Simulation summary

With r2SCAN with half a core hole, we obtain for an O atom (neighbours Zn at 1.90 Å (which has 3 O), Zn at 1.92 Å (3 O), Zn at 1.97 Å (4 O), Zn at 2.08 Å (4 O); 2.61 Å from the defect) at an O vacancy (charge +2; the missing O was bonded to 1 Ga and 3 Zn; nearest metals Zn at 2.3 Å, Zn at 2.4 Å, Ga at 2.7 Å, Zn at 2.7 Å and Zn at 3.2 Å) in amorphous Ga-Zn-O with Ga:Zn = 1:5 (spectrum broadened by 1 eV, photon energies calibrated using the experimental ZnO peak) (remark: such values missed their lab check; a learned potential made the glass) an O K-edge absorption onset at a cross section of 0.25 Mb of 532.50 eV, a spectral centroid E_c of the oxygen K-edge absorption in the range 528 to 548 eV of 538.68 eV and an O K-edge absorption peak energy (single peak) of 535.0 eV.
Calculations on an O atom (neighbours Ga at 1.82 Å (which has 4 O), Zn at 1.88 Å (4 O), In at 2.16 Å (5 O)) in a-InGaZnO₄ at a low density of 5.24 g/cm³ (defect-free, melt-quenched sample 7, broadened by 1 eV, energy scale aligned to the experimental peak of ZnO) with LAK with a full core hole on r2SCAN geometries (remark: such values missed their lab check; a learned potential made the glass) yield an O K-edge absorption onset at a cross section of 0.25 Mb of 531.73 eV, a spectral centroid E_c of the oxygen K-edge absorption in the range 528 to 548 eV of 538.68 eV, an O K-edge XAS peak position (1st of 4 peaks) of 533.8 eV, an energy position of oxygen K-edge XANES peak 2 of 4 of 536.7 eV, a photon energy at the 3rd of 4 O K-edge absorption maxima of 539.7 eV and a photon energy of the 4th of 4 absorption maxima at the oxygen K edge of 545.7 eV.
Calculations on an O atom (neighbours Ga at 1.93 Å (which has 4 O), Ga at 2.17 Å (6 O), In at 2.21 Å (6 O), In at 2.22 Å (5 O)) in amorphous In-Ga oxide (In:Ga = 1:5) (defect-free, quenched sample 2, 1 eV broadening, energy scale calibrated to ZnO's measured peak) with LAK with a full core hole on r2SCAN geometries (remark: such values missed their lab check; a learned potential made the glass) yield an O K-edge absorption onset at a cross section of 0.25 Mb of 532.16 eV, a spectral centroid E_c of the oxygen K-edge absorption in the range 528 to 548 eV of 538.20 eV, an O K-edge XAS peak position (1st of 3 peaks) of 533.6 eV, an energy position of oxygen K-edge XANES peak 2 of 3 of 539.1 eV and a photon energy at the 3rd of 3 O K-edge absorption maxima of 543.9 eV.